Simulation summary

We ran PET-OMat-S (machine-learned potential) on Ba6N6ORe2 (R-3) and found that its volume is 23.0 Å³ per atom.